1. gas-phase reaction SOCl2 → SCl2 + O: r2SCAN-D4//PBE0-D3(BJ) (remark: not checked against measurements) bond dissociation enthalpy, ΔH_298 457.4 kJ mol⁻¹